Crystal; Symmetry; System; Method; Remark; Result
gas-phase reaction MoH2Cp2 + Si(OH)2(OSiH3)2 → MoH(OSi(OH)(OSiH3)2)Cp2 + H2; -; "second reactant: a molecular model of a geminal silanol; surface modeled: silica"; ωB97X-D3(BJ); -; "reaction entropy at 298 K and 1 bar -88.1 J/(mol K); zero-point contribution to the reaction enthalpy -14.2 kJ/mol"
amorphous 5:1:6 indium-gallium-zinc oxide; -; "Zn atom (bonded to 4 O; 3.44 Å from the defect) at an O vacancy (charge +2; the missing O was bonded to 2 In and 1 Ga; nearest metals In at 2.2 Å, Ga at 2.5 Å, Zn at 3.2 Å, Zn at 3.3 Å and In at 3.3 Å)"; LAK on r2SCAN geometries; "such values missed their lab check; a learned potential made the glass; includes a lasting rearrangement of the glass"; quadrupole coupling C_Q of ⁶⁷Zn -20.3 MHz
GaP (gallium phosphide); -; phosphorus-site hydrogen, off-centre H configuration, q = +2, n_def = 1 × 10^20 cm^-3, phonon–electron scattering omitted; PBEsol (partly with r2SCAN force constants) + T-matrix and Boltzmann transport; "the same calculation in r2SCAN missed its lab check on dopants that give free carriers; rough, as an atom is too loosely held to be harmonic"; lattice thermal conductivity at 300 K (with only the defect's mass change) 83.8 W/(m K)
cubic Y2O3; Ia-3; vacancy of O, charge -1, spin 1/2, about C1 symmetry; DFT-HSE06; -; "net spin on all the O atoms 0.37 electrons; net spin on all the Y atoms 0.63 electrons"
gas-phase reaction Si(CH3)3(OCH3) + HOSiH2OSiH2OH → Si(CH3)3(OSiH2OSiH2OH) + CH3OH; -; "path: proton relay through the neighboring OH; second reactant: a molecular model of a pair of neighbouring silanols; surface modeled: silica"; transition-state theory with Eckart tunneling on PBE0-D3(BJ)//ωB97X-D3(BJ); "not checked against measurements; the direct proton transfer may be lower"; "log10 of the rate constant in cm³ molecule⁻¹ s⁻¹ (100 °C, high-pressure limit) -33.4; log10 of the rate constant in cm³ molecule⁻¹ s⁻¹ (200 °C, high-pressure limit) -30.1; log10 of the rate constant in cm³ molecule⁻¹ s⁻¹ (300 °C, high-pressure limit) -27.9; log10 of the rate constant in cm³ molecule⁻¹ s⁻¹ (400 °C, high-pressure limit) -26.4"
a-Ta₂O₅ (4.7 OH/nm²); -; "MoO2Cl2 adsorbed on a full inhibitor layer of butylphosphonic acid (bound by BuPO3H2 + OH* → PC4H10O3* + H2O; 4.7 per nm²), less one molecule per cell,, 1.27 nm² supercell"; transition-state theory on rev-vdW-DF2//r2SCAN+rVV10; "not checked against measurements; one patch of a glass that a learned potential made; the reference layer relaxed to a lower form; the slab has a lower form; with estimated vibrations"; "Arrhenius activation energy of molecular desorption (400 °C) 0.98 eV; log10 of the rate constant of molecular desorption in s⁻¹ (250 °C) 8.4; log10 of the rate constant of molecular desorption in s⁻¹ (400 °C) 10.5; log10 of the rate constant of molecular desorption in s⁻¹ (550 °C) 11.9"
SiCl₂ adsorbed on the Si-terminated C54 TiSi₂(111) surface; -; -; r2SCAN+rVV10//rev-vdW-DF2; the same calculation in rev-vdW-DF2 missed its lab check; "adsorption energy (negative if bound) -2.21 eV; formation energy (against HCl(g), SiH4(g) and H2(g)) -2.13 eV"
2H-molybdenum disulphide; P6₃/mmc, no. 194; sulfur-site chlorine, Δμi = 0 for all elements, relative to the elemental phases; r2SCAN+rVV10 with HSE06 band edges; not checked against measurements; "formation energy with Fermi level in mid gap 0.77 eV; most stable charge with Fermi level in mid gap 1 e"
O_i in a-In-Zn-O (In:Zn = 1:1); -; at a site where it rests at charge 0 as a peroxide ion, with O bonded to Zn at 2.01 Å, Zn at 2.09 Å, In at 2.22 Å, and O bonded to In at 2.15 Å, In at 2.46 Å, Fermi level at the conduction band minimum, against ½O2; DD-PBE0; "a learned potential made the glass; not checked against measurements, and a related check on crystals missed; one site in one model"; "formation energy (charge 0) 0.82 eV; formation energy (charge -2) -1.34 eV"
an isolated pair of neutral Co and Os atoms; -; lowest electronic state found, the interaction energy over the bare nuclei's repulsion; scalar-relativistic r2SCAN; not checked against measurements; "screening function (0.8 Å apart) 0.0108; screening function (0.9 Å apart) 0.00702"
beta-silicon nitride; -; silicon-site yttrium, charge 0, spin 1/2, about Cs symmetry, nucleus: Si with 4 N at 1.73 to 1.75 Å, 3.32 Å from the atom with the most spin, mean of 4 alike; PBEsol on HSE06 geometries; -; net spin on the atom (in its Voronoi cell) 0.001 electrons
gas-phase dissociation SiEtCl → SiEt + Cl; -; -; r2SCAN-D4//ωB97X-D3(BJ); not checked against measurements; bond dissociation energy at 0 K 4.51 eV
SiO₂/GaN system (polar GaN orientations); -; "Ga atom (bonded to 4 N at 1.84 to 1.97 Å; 1.8 Å from the defect's centre; 1.5 Å into the GaN from the interface at the N face (000-1) of GaN) at an N dangling bond (backed by three Ga) (charge -1; 1.0 Å into the GaN from the interface at the N face (000-1) of GaN) in a stack"; HSE06 ΔSCF; "atoms' shifts narrowly missed their lab check; one small model of the interface"; core-level Ga 2p binding-energy shift (relative to the mean line inside the GaN without the defect) -1.06 eV
first-layer C_Si antisite with one dangling bond and three C nearest neighbors close to the SiO₂ interface on the polar surfaces of 4H-SiC (model 4); -; 1.1 Å inside 4H-SiC from interface 1, SiO₂/4H-SiC on the (0001) Si face; DFT-r2SCAN; "one site in one model; one charge is only metastable; the same calculation in HSE06 failed its lab check"; transition level above valence band of 4H-SiC (0/-1) 2.87 eV
freestanding rutile-type TiO₂ (P42/mnm) nanosheet with (001) faces and a thickness of 10 cation layers; -; (2×2) cell, 4 NH₃(ads)/84 Å² on each side; one-shot HSE06 on r2SCAN+rVV10 orbitals and geometries; "not checked against measurements; sensitive to the arrangement of H; one-shot gaps come out too wide in this compound; the k-mesh can miss a band edge"; "electron affinity (mean of both faces) 0.71 eV; calculated band gap (counting any surface states) 4.19 eV"
Si (Fd-3m) with Sb on 3.12% of the Si sites (1.5×10²¹ cm⁻³); -; periodic array of neutral dopants, at the undoped r2SCAN lattice, no spin-orbit coupling; LAK on r2SCAN geometries; the same calculation in HSE06 missed its lab check; "calculated change in the band gap (undoped host with as many electrons in jellium) -0.009 eV; optical effective mass (undoped host with as many electrons in jellium) 0.388 m_e; unscreened plasma energy (undoped host with as many electrons in jellium) 2.35 eV"
defect complex V_O + 2 H near the heterointerface of an amorphous HfO₂ film on amorphous SiO₂; -; z = 0.3 Å into amorphous HfO₂, with z = 0 at interface 1; DFT-r2SCAN; "one site in one model; this method missed its lab check"; "O-H bond length (charge state +2) 0.979 Å; harmonic O-H stretch wavenumber (charge state +2) 3493 cm-1; anharmonic O-H stretch wavenumber (charge state +2) 3255 cm-1; harmonic O-D stretch wavenumber (charge state +2) 2543 cm-1; anharmonic O-D stretch wavenumber (charge state +2) 2418 cm-1"
the reaction SiH3N(C(CH3)(NCH3))(CH3)* → SiH2N(C(CH3)(NCH3))(CH3)* + H* on Si-terminated NiSi2(111); -; -; rev-vdW-DF2; not checked against measurements; reaction energy (each species adsorbed separately) -0.80 eV
[Mn(NH₃)₂(OH)(H₂O)₂]+ in aqueous media; -; trigonal bipyramidal, sextet; ωB97M-V/SMD//B3LYP-D4 with no outer waters; -; "intrinsic atomic orbital charge on Mn 1.41 e; mean intrinsic atomic orbital charge per ammonia ligand 0.12 e; mean intrinsic atomic orbital charge per water ligand 0.07 e; intrinsic atomic orbital charge on the hydroxide ligand -0.79 e; intrinsic atomic orbital charge on the most positive H 0.429 e; spin population on Mn 4.79"
dissociation of adsorbed MoO₂(NH)Br₂ into adsorbed MoO₂(NH)Br and Br on Mo/N-terminated β-Mo₂N(001); -; -; harmonic transition-state theory on optB88-vdW//rev-vdW-DF2; the same calculation in rev-vdW-DF2 missed its lab check on barriers; "log10 of the forward rate constant in s⁻¹ (200 °C) 12.6; log10 of the forward rate constant in s⁻¹ (300 °C) 12.6; log10 of the forward rate constant in s⁻¹ (400 °C) 12.6"
H-terminated Si(111); -; "reaction SiHCl3(g) + H* → SiHCl2* + HCl(g) (exchange with a surface group; the two bonds swap partners) at a surface Si atom, 1.15 nm² supercell"; HSE06-D3(BJ)//r2SCAN+rVV10 with a CCSD(T) cluster correction; not checked against measurements; "activation barrier (from the adsorbed state) 2.49 eV; transition-state energy (relative to the separated reactants) 2.16 eV; reverse barrier (from the adsorbed products) 1.87 eV; overall barrier (largest rise from any state to a later one, desorption included) 2.49 eV"
substitutional Al at a site 4.0 Å below the Rh(110) surface; -; -; RPBE on rescaled rev-vdW-DF2 geometries; "the same calculation in rev-vdW-DF2 missed its lab check on pure metals; reference state: run without spin, though it may be magnetic"; segregation energy (from the like site 5.2 Å deep, negative if this site is favored) -0.04 eV
bcc W(110) / C11b WSi2(110) junction; -; stack given from the bottom upwards, 10:4 matched surface cells, coherency strain up to 0.5%, azimuthal misorientation 5° between successive crystals' close-packed rows; DFT-r2SCAN; an idealized interface; "interlayer spacing (between the lower W and the upper WSi2) 2.31 Å; shortest W-Si distance (between the lower W and the upper WSi2) 2.59 Å; shortest W-W distance (between the lower W and the upper WSi2) 2.73 Å"
hexagonal InP (indium phosphide); P6₃mc, no. 186; (11-20) IDB*, spacing between periodic images d = 30 Å; HSE06 on r2SCAN geometries; "not checked against measurements; a shift away from the gap comes only from the repetition"; "calculated band gap narrowing -0.033 eV; valence band edge relative to the perfect crystal's -0.007 eV; conduction band edge relative to the perfect crystal's 0.026 eV"
bare Cu(111) surface; -; N atom (bonded to H, N and C) of intact adsorbed benzotriazole, surface coverage 1.14 nm⁻²; RPBE ΔSCF on r2SCAN+rVV10 geometries; not checked against measurements; core-level N 1s binding-energy shift (relative to N bonded to H, C and N in gaseous benzotriazole, after adding the adsorbate-free surface's work function) -1.22 eV
Ag–Re pair (neutral atoms, isolated); -; lowest-lying state found, classical elastic scattering, repulsive part of the interaction, vs. relative kinetic energy; scalar-relativistic CCSD(T); not checked against measurements; momentum-transfer cross section (at 100 eV) 5.22 Å²
am-HfO₂ with 6.7 F per nm² of surface; -; ligand transfer F* + AlCl2(CH3) → Cl* + AlFCl(CH3), which hands Cl to a top Hf atom (originally bonded to 5 F and 1 O), 1.19 nm² surface cell; RPBE//r2SCAN+rVV10; "not checked against measurements; one patch of a glass that a learned potential made; the surface is metastable, as it has a lower form"; "adsorption energy before reaction (negative if bound) -0.86 eV; reaction energy (from the separated reactants to the separated products) 0.07 eV; reaction energy (from the separated reactants to the adsorbed products, before desorption) -0.83 eV; desorption energy of the gaseous product 0.91 eV"
the gas-phase oxidative addition Ir(C2H4)(acac) + H2O → IrH(C2H4)(acac)(OH); -; acac: acetylacetonate; ωB97M-V//ωB97X-D3(BJ); this method missed its lab check on activation energies; activation enthalpy at 298 K (from separated reactants, singlet path) -42.5 kJ/mol
Sr₂TiO₄ in the Ruddlesden-Popper structure with 2 substitutional Sn on the Ti sublattice per 4-formula-unit cell; -; lowest arrangement found, stress-free, space group Cmmm; r2SCAN+rVV10; "not checked against measurements; its symmetry isn't settled"; "effective coordination number of Sn 6; largest displacement of Sn from its ideal site 0.00 Å; mean bond length of Ti 1.949 Å; shortest bond of Ti 1.931 Å; effective coordination number of Ti 6; largest displacement of Ti from its ideal site 0.00 Å"
a free-standing (11-20) film of 10 cation layers cut from wurtzite (P63mc) ZnO; -; in-plane lattice relaxed, with areas as cut, bare; r2SCAN+rVV10; "not checked against measurements; the k-mesh can miss a band edge"; "ionisation energy (mean of both faces) 6.26 eV; electron affinity (mean of both faces) 4.82 eV; calculated band gap (counting any surface states) 1.44 eV"
clean Ni(100) surface after uptake of 8.3 H atoms/nm²; -; reaction 1/2 H2(g) → H(surface), 0.96 nm² surface cell; rev-vdW-DF2//r2SCAN+rVV10; "r2SCAN+rVV10 missed its lab check; its electronic state is in doubt"; "mean reaction energy (from zero up to this coverage) -0.52 eV; mean reaction energy (from 4.2 per nm² up to this coverage) -0.56 eV"
amorphous 2:1:3 indium-gallium-zinc oxide; -; "O atom (bonded to 2 In and 2 Zn; 3.00 Å from the defect) at an O vacancy (charge +2; the missing O was bonded to 1 In, 1 Ga and 2 Zn; nearest metals Zn at 2.1 Å, Zn at 2.1 Å, In at 2.4 Å, Ga at 2.6 Å and In at 3.0 Å)"; LAK on r2SCAN geometries; "such values missed their lab check; a learned potential made the glass"; quadrupole coupling C_Q of ¹⁷O 2.63 MHz